First-principles data

- Pb2Se3 (space group R-3c, #167), +1% (0001) biaxial strain: r²SCAN+rVV10 volume 31 Å³/atom